DFT results

crystal; system; method; remark; result
4-atom tantalum cluster on the (110) surface of molybdenum; putative global minimum, unreacted with the surface; RPBE; the same calculation in r2SCAN+rVV10 missed its lab check; "binding energy per atom against isolated adatoms (positive if bound) 0.58 eV; energy to detach one atom as an isolated adatom 1.01 eV; energy per atom relative to the bulk metal 0.48 eV; binding energy per atom against free atoms (positive if bound) 7.00 eV; energy to split into adsorbed clusters of 2 and 2 atoms 1.27 eV"
2-atom Al cluster on Ru(0001), with a full layer of H in fcc hollows; putative global minimum, unreacted with the surface; r2SCAN+rVV10; "this method missed its lab check; rests on an intact structure that is metastable against reacting with the surface"; "binding energy per atom against isolated adatoms (positive if bound) 0.38 eV; energy to detach one atom as an isolated adatom 0.77 eV; energy per atom relative to the bulk metal 0.34 eV; binding energy per atom against free atoms (positive if bound) 3.39 eV"
cluster of 3 Ni atoms on the bare GaAs(110) surface; lowest energy found, reactions with the surface allowed; r2SCAN+rVV10; "this method missed its lab check; an atom lies within the surface; it reacts with the surface, and a lower structure may well be missing"; "binding energy per atom against isolated adatoms (positive if bound) 0.23 eV; energy per atom relative to the bulk metal 0.90 eV; binding energy per atom against free atoms (positive if bound) 3.95 eV"
cluster of 6 Ni atoms on the bare AlN(10-10) surface; putative global minimum, unreacted with the surface; rev-vdW-DF2; the same calculation in r2SCAN+rVV10 missed its lab check; "binding energy per atom against isolated adatoms (positive if bound) 0.97 eV; energy to detach one atom as an isolated adatom 1.03 eV; energy per atom relative to the bulk metal 1.05 eV; energy to split into adsorbed clusters of 4 and 2 atoms 1.11 eV; energy to split into adsorbed clusters of 3 and 3 atoms 0.93 eV"
a 6-atom Co cluster on monolayer 1T-PtSe2; lowest form found, unreacted with the surface; HSE06+D3(BJ)//r2SCAN+rVV10; "the same calculation in r2SCAN+rVV10 missed its lab check; a larger cell may hold a lower, longer shape; rests on an intact structure that is metastable against reacting with the surface; the program warned about an electronic state; the flat form isn't level"; "binding energy per atom against isolated adatoms (positive if bound) 0.60 eV; binding energy per atom against free atoms (positive if bound) 2.27 eV; energy to split into adsorbed clusters of 4 and 2 atoms 1.76 eV"
5-atom bismuth cluster on the (110) surface of tungsten; putative global minimum, unreacted with the surface; DFT (PBEsol); the same calculation in r2SCAN+rVV10 missed its lab check; "binding energy per atom against isolated adatoms (positive if bound) -0.05 eV; binding energy per atom against free atoms (positive if bound) 4.59 eV; energy to split into adsorbed clusters of 3 and 2 atoms 0.03 eV"
4-atom nickel nucleus on α-cristobalite SiO2(101) bearing 4.9 single (non-geminal) silanols per nm²; putative global minimum, unreacted with the surface; HSE06+D3(BJ)//r2SCAN+rVV10; "the same calculation in r2SCAN+rVV10 missed its lab check; rests on an intact structure that is metastable against reacting with the surface; the program warned about an electronic state; the flat form isn't level"; "binding energy per atom against isolated adatoms (positive if bound) 1.13 eV; binding energy per atom against free atoms (positive if bound) 1.78 eV; energy to split into adsorbed clusters of 2 and 2 atoms 1.12 eV"
4-atom Co cluster on the bare m-HfO2(-111) surface; putative global minimum, unreacted with the surface; DFT (PBEsol); "the same calculation in r2SCAN+rVV10 missed its lab check; rests on an intact structure that is metastable against reacting with the surface"; "binding energy per atom against isolated adatoms (positive if bound) 1.65 eV; energy to detach one atom as an isolated adatom 2.31 eV"